Computed values

crystal	functional	computed least direct gap [eV]	computed band gap with spin-orbit coupling [eV]
alpha-calcium pentafluoroaluminate	HSE06	9.63	9.63